{"formula": "orthorhombic ordered TiGe1.5Si0.5", "sg": "C2221", "case": "interstitial chlorine", "xc": "r²SCAN", "remark": "with the framework broken", "binding energy of one added Cl atom [eV]": -4.02}
{"formula": "tetragonal Hf2TiN3", "sg": "I4/mmm", "case": "interstitial chlorine", "xc": "r²SCAN", "remark": "with the framework broken", "binding energy of one added Cl atom [eV]": -5.74}
{"formula": "hexagonal V3SiC2", "sg": "P63/mmc", "case": "interstitial chlorine", "xc": "r²SCAN", "binding energy of one added Cl atom [eV]": -3.55, "volume that one added Cl atom takes up [Å³]": 21.9, "change of the cell's net moment with one Cl atom added [μB]": 5.36}
{"formula": "cubic Ti2C", "case": "interstitial chlorine", "xc": "r²SCAN", "binding energy of one added Cl atom [eV]": 1.53, "volume that one added Cl atom takes up [Å³]": 13.7, "change of the cell's net moment with one Cl atom added [μB]": 0.00}
{"formula": "monoclinic Zr8N7", "sg": "C2/m", "case": "interstitial chlorine", "xc": "r²SCAN", "remark": "with one N atom pushed out of its site, with the framework broken", "binding energy of one added Cl atom [eV]": -0.63}
{"formula": "tetragonal Ti4N5", "sg": "I4/m", "case": "interstitial chlorine", "xc": "r²SCAN", "remark": "with the framework broken", "binding energy of one added Cl atom [eV]": -4.10}
{"formula": "orthorhombic Sc3RhO", "sg": "Cmcm", "case": "interstitial chlorine", "xc": "GGA-PBEsol", "remark": "with one O atom pushed out of its site", "binding energy of one added Cl atom [eV]": 0.75, "volume that one added Cl atom takes up [Å³]": 27.5}
{"formula": "CoGa2Al6", "sg": "P-62m", "case": "interstitial Cl", "xc": "r²SCAN", "remark": "with the framework broken", "binding energy of one added Cl atom [eV]": -0.31}